Computed values

Ba2SrMoO6 [Fm-3m]
functional: HSE06
computed energy band gap: 3.47 eV

Sn4TeS7 [P3m1], +3% biaxial strain in the (0001) plane, other dimensions held
functional: rVV10
electron effective mass: 0.10 m_e

Ga4Al3P2As5 [Imm2]
functional: PBEsol
volume: 22.0 Å³ per atom

In4Bi3PS4 [Cm]
functional: PBEsol
ΔE_f: -0.29 eV atom⁻¹

BeMnSe2 [I-42d]
functional: RS-DDH
absorption edge at α = 10 μm⁻¹: 3.598 eV
reflectance at 589 nm: 18.86 %
refractive index at 589 nm: 2.535
extinction coefficient κ (λ = 589 nm): 0.000
refractive index at 193 nm: 2.520
extinction coefficient κ (λ = 193 nm): 1.244

C6H16ClN [P31c], at 1 GPa
functional: r2SCAN+D3(BJ)
remark: without LO-TO splitting
maximum zone-center phonon frequency (no LO-TO splitting): 3145 cm-1

In2Ga2SeTe3 [R3m], -3.6% biaxial strain in the (0001) plane, other dimensions held
functional: N12
remark: doubtful
electronic DOS in a window of about ±0.2 eV centered on the Fermi energy: 0.358 states/eV per atom

Cd2HgS2Te [Cm]
functional: PBEsol
ΔE_f: -0.41 eV atom⁻¹